tetragonal CsAuI3 perovskite
functional: r2SCAN+rVV10
energy separation to the next band at the valence band maximum: 0.57 eV
closest approach in energy of the next band to the lowest conduction band in the vicinity of the CBM: 1.86 eV
minimum energy spacing between the highest and second-highest valence bands near the band edge: 0.39 eV
abs(Ec↑ − Ec↓): 0.00 eV
energy separation between the VBM and the opposite-spin valence band edge: 0.00 eV